Simulation summary

crystal  system  functional  remark  core-level Ru 3d5/2 binding-energy shift (relative to the substrate's own line) [eV]
clean RuAl(110)  surface Ru atom (bonded to 6 Al and 4 Ru, and to Cl of the adsorbate; 0.1 Å above the adsorbate-free surface's top heavy atom; one of 3 alike) beside intact adsorbed MoOCl4, adsorbed at an areal density of 1.00/nm²  RPBE ΔSCF on r2SCAN+rVV10 geometries  its lab check passed, but had no case like this; at best metastable, as a reacted form is lower  0.06